Simulation summary

B3LYP-D4/C-PCM with no outer waters gives [Si(C2O4)2(OH)(H2O)]− in water (octahedral, singlet, ligand bound by 4 carboxyl O; ligand, in any protonation state: oxalate) a length of the shortest bond between Si and a carboxyl O of the ligand of 1.781 Å, a maximum Si–O(carboxyl) bond distance of 1.813 Å, a d(Si–OH) of 1.679 Å and a Si–Ow bond distance of 1.902 Å.